C dangling bond on a top-layer C_Si antisite back-bonded to three C atoms near the polar-face SiO2/4H-SiC interface (model 4), 0.9 Å into the 4H-SiC from interface 1, the Si face, (0001), of 4H-SiC against SiO2, total charge 0, reaction: C-H + HF → C-F + H2 by DFT-HSE06 (remark: one path at one site in one model; an end point may not be fully relaxed; not checked against measurements) => relative energy of the initial configuration (zero: neutral passivated defect alone + gaseous HF) 0.29 eV, ΔE of the final state (reference: passivated site alone at q = 0 and free HF) 1.37 eV, reaction energy from isolated reactants to isolated products 1.09 eV